First-principles data

Y3MgAg4 in P4/mmm was studied in DFT (r2SCAN), where its CIE 1976 lightness equals 70, its color coordinate a* equals 7, its colour coordinate b* equals -2 and its metric chroma C*ab equals 7.
Within DFT (r2SCAN), Ge2 Pr1 Ru2 in No. 139 is found to have a B0 of 132 GPa.
Within DFT (r2SCAN), Cu3 Ti1 Zn1 in No. 63 is found to have a mean imaginary part of the interband dielectric function from 800 to 2500 nm of 36.
Au1 Pd2 in No. 139 was studied in DFT (r2SCAN), where its distance between nearest palladium atoms equals 2.77 angstrom and its distance between nearest gold atoms equals 2.81 angstrom.
Within r2SCAN+rVV10 shifted to the HSE06 gap, Cd1 Na4 P2 in No. 166 is found to have a real part of the refractive index at 589 nm with the electric field perpendicular to c of 2.55 and a nc(589 nm) of 3.46.
Within DFT (r2SCAN), Ga2 Mn5 Si1 in No. 139 is found to have a distance between nearest manganese atoms of 2.58 angstrom, a NN Mn–Si separation of 2.58 angstrom and a NN Mn–Ga separation of 2.64 angstrom.
C19H15N3O2 in No. 2 was studied in hybrid DFT (HSE06), where its calculated band gap Eg equals 2.63 eV.
Within r2SCAN+rVV10 shifted to the HSE06 gap, C12H17AlK4O18 in P-1 is found to have an index of refraction at 22° to the b-axis for a wavelength of 589 nm of 1.55, a refractive index at 589 nm in a direction 25° from the a axis of 1.57 and a n at 589 nm along the indicatrix axis 27° from the crystallographic c axis of 1.61.
Within DFT (r2SCAN), Fe2 Mo1 Ni9 in No. 123 is found to have a NN Fe–Ni separation of 2.47 angstrom, a distance between nearest nickel atoms of 2.49 angstrom and a NN Mo–Ni separation of 2.50 angstrom.
Ge1 La2 S1 in No. 141 was studied in r2SCAN+rVV10, where its occupied Ge 4p band centre relative to EF equals -1.06 eV, its S 3p electron count per atom (filled states) equals 4.6 and its occupied S 3p band centre relative to EF equals -3.73 eV.
Within r2SCAN+U, Fe2 O12 Se4 Sr1 in No. 10 is found to have an elastic constant C11 of 81.2 GPa, an elastic constant C12 of 27.2 GPa, an elastic constant C13 of 27.1 GPa, an elastic constant C22 of 179 GPa, an elastic constant C23 of 28.4 GPa and an elastic constant C33 of 83.2 GPa.
Within DFT (r2SCAN), PbUO4 in C2/c is found to have a Bader volume averaged over Pb sites of 23.5 Å³, a Bader volume averaged over U sites of 14.4 Å³ and a Bader volume averaged over O sites of 14.8 Å³.
Within DFT (r2SCAN), Ag2 Au2 Mg1 in No. 12 is found to have an electric field gradient (EFG) Vzz at magnesium nuclei of 0.54 ×10²¹ V/m², an asymmetry parameter η of the Mg EFG tensor of 0.21, a Mg quadrupolar coupling constant CQ (absolute value) of 2.59 MHz, a highest NQR transition frequency for Mg of 0.770 MHz, an electric field gradient (EFG) Vzz at silver nuclei of -1.78 ×10²¹ V/m² and an asymmetry parameter η of the Ag EFG tensor of 0.68.
Cu1 Ni1 O4 Rb2 in No. 43 was studied in hybrid DFT (HSE06), where its largest magnitude of the magnetisation integrated over one Ni-centred atomic sphere equals 0.84 μB.
Within DFT (r2SCAN), Rh5 Sc4 Ti1 in No. 123 is found to have an elastic constant C11 of 219 GPa, an elastic constant C12 of 126 GPa, an elastic constant C13 of 128 GPa, an elastic constant C33 of 195 GPa, an elastic constant C44 of 57.7 GPa and an elastic constant C66 of 57.9 GPa.
Within DFT (r2SCAN), NbAu in Cmme is found to have an avg. Bader charge (Nb) of 0.49 e and an avg. Bader charge (Au) of -0.49 e.